Computed values

[HSE06] monoclinic HfO2, cobalt interstitial, net spin 1 μB at charge -2 and 0 μB at charge -3 (remark: one charge is never the lowest (negative U); may be a broken-symmetry spin state; such energies were too low in their lab check): vertical photoionization energy (electron release from charge -3) = 1.14 eV
[DD-PBE0] nitrogen-on-oxygen substitutional defect in amorphous indium-gallium-zinc oxide (In:Ga:Zn molar ratio of 4:1:1), at an O site originally bonded to Ga at 2.00 Å, Zn at 2.07 Å, In at 2.27 Å, In at 2.30 Å, Fermi level at the conduction band minimum, against ½N2 and ½O2 (remark: a learned potential made the glass; not checked against measurements, and a related check on crystals missed; a single hole may be bound too weakly; one site in one model; includes a lasting rearrangement of the glass): formation energy (charge 0) = 5.01 eV
[LDA] P42/nmc tetragonal Hf0.5Zr0.5O2, Cr on 6.25% of cation sites, compensating O vacancies on 1.56% of O sites, stress-free, one quasi-random Hf15Zr15Cr2O63 cell (remark: the same calculation in r2SCAN+rVV10 missed its lab check; the tetragonal cell is distorted, and is tetragonal only on average): energy relative to the polar Pca21 phase = 34.8 meV per formula unit
[transition-state theory on r2SCAN+rVV10] clean TiN(100), tricarbonyl(trimethylenemethane)ruthenium adsorbed on a full inhibitor layer of hexafluoroacetylacetone (enol) (bound by Hhfac → C5HO2F6* + ½ H2; 2.8 per nm²), less one molecule per cell,, 1.78 nm² cell (remark: not checked against measurements; its electronic state is in doubt; with estimated vibrations): Arrhenius activation energy of molecular desorption (250 °C) = 0.71 eV, log10 of the prefactor of molecular desorption in s⁻¹ (250 °C) = 17.6, log10 of the rate constant of molecular desorption in s⁻¹ (150 °C) = 9.1, log10 of the rate constant of molecular desorption in s⁻¹ (250 °C) = 10.7, log10 of the rate constant of molecular desorption in s⁻¹ (350 °C) = 11.8
[r2SCAN on r2SCAN+rVV10 geometries] pristine β-Si3N4(0001), surface N atom (bonded to 3 Si, and to Al of the adsorbate; level with the adsorbate-free surface's top heavy atom) beside intact adsorbed AlMe3, coverage 0.67 per nm² (remark: the surface is metastable, as it has a lower form; at best metastable, as a reacted form is lower): Bader charge of N (ground state) = -2.38 e, Bader charge of N (with the core hole, counting its charge) = -1.81 e
[PBEsol on HSE06 geometries] low quartz (SiO2), pair made of a missing oxygen atom and hafnium replacing silicon, charge +1, spin 1/2, about C1 symmetry, nucleus: O with 1 Si at 1.62 Å and 1 Hf at 1.88 Å, 4.02 Å from the atom with the most spin (remark: this charge is never the stable one): isotropic ¹⁷O hyperfine coupling a = -4.59 MHz, axial ¹⁷O hyperfine coupling b (A∥ = a + 2b) = -0.54 MHz, quadrupole coupling eQVzz/h of ¹⁷O = -2.99 MHz, net spin on the atom (in its Voronoi cell) = 0.003 electrons
[PBE0-D3(BJ)] gaseous Cu(P(CH3)3)Cp: dipole moment = 5.13 D, HOMO energy = -5.38 eV, computed HOMO-LUMO gap = 5.00 eV, zero-point energy = 518.9 kJ/mol, standard entropy at 298 K = 452 J/(mol K)
[ωB97M-V//ωB97X-D3(BJ)] gas-phase ion-pair dissociation e⁻ + LuCl2 → LuCl⁺ + Cl⁻ + e⁻ (remark: not checked against measurements): thermochemical threshold energy at 0 K = 7.98 eV